Computed values

ordered NaBa0.5Ca0.5Cl3 [R3] by r²SCAN+rVV10 → energy offset between the first and second valence bands 0.01 eV